Computed values

Task: estimate the LAK on r2SCAN geometries result for an In atom (bonded to 6 O; 3.90 Å from the defect) at an O vacancy (charge 0; the missing O was bonded to 2 In and 1 Zn; nearest metals In at 1.7 Å, In at 2.0 Å, Zn at 2.6 Å, Ga at 3.4 Å and Ga at 3.7 Å) in InGaZnO4 in the amorphous phase (remark: such values missed their lab check, which had only other elements; a learned potential made the glass).
Answer: quadrupole coupling C_Q of ¹¹⁵In 175 MHz